[r²SCAN] MgSi3 (space group Cmcm): mean atomic volume = 20.8 Å³ per atom